First-principles data

| crystal | symmetry | theory | mean interatomic distance between aluminum and its 10 nearest neighbouring atoms [Å] |
|---|---|---|---|
| intermetallic Sr2MgAl3 | Cm, monoclinic | r2SCAN | 3.238 |